First-principles data

We ran r²SCAN+rVV10//rev-vdW-DF2 on the reaction MoOCl3* → MoOCl2* + Cl* on Mo(110) precovered with 10.7 H per nm² (1.12 nm² cell) (remark: the same calculation in rev-vdW-DF2 missed its lab check on clean surfaces' barriers; it may split as it lands; the barrier may be too low, as DFT didn't follow the whole path) and found that its energy barrier for the surface reaction from the adsorbed initial state is 0.33 eV.